slab model of the antipolar orthorhombic Pbca HfO2 (201) surface (free-standing, 7 cation layers), indexed with a = 10.0 Å, b = 5.2 Å, c = 5.0 Å, no adsorbates | r2SCAN+rVV10 (remark: not checked against measurements) | E_surf (mean of both faces): 1.97 J m⁻² | total energy relative to the bulk m-phase (P21/c): 674.8 meV per cation | bulk energy of the parent phase with respect to monoclinic P21/c bulk: 24.0 meV per cation | magnitude of the vacuum-level offset between the two faces: 0.01 eV